First-principles data

According to HSE06 hybrid DFT, Cd-doped polar orthorhombic ZrO2 (Pca2₁) with Cd on 6.25% of cation sites and charge-compensating vacancies on 3.12% of O sites (stress-free, one quasi-random Zr30Cd2O62 cell, single domain, axis 1 the long one and 3 along the polarization as counted from fluorite) (remark: not checked against measurements) has a stiffness tensor element c11 of 325 GPa, a stiffness tensor element c22 of 366 GPa, a stiffness tensor element c33 of 373 GPa, a stiffness tensor element c23 of 128 GPa, a stiffness tensor element c13 of 104 GPa and a stiffness tensor element c12 of 129 GPa.

According to harmonic transition-state theory on optB88-vdW//rev-vdW-DF2, *Rh(C2H5)F2 → *Rh(C2H5)F + *F on the Al/Rh-terminated RhAl(110) facet (remark: the same calculation in rev-vdW-DF2 missed its lab check on barriers) has a log10 k_fwd (s⁻¹) at 200 °C of 8.8, a log10 k_fwd (s⁻¹) at 300 °C of 9.5, a log10 k_fwd (s⁻¹) at 400 °C of 10.0 and a log₁₀(k_−1/s⁻¹), reverse step, per site with θ = 1 for each reacting adsorbate, T = 300 °C of 7.2.